Calculated properties

## defect stannite ZnGa2Se4 (I-42m)
DFT (r2SCAN) results
unit cell dimension a: 5.462 Å
c-axis length: 11.28 Å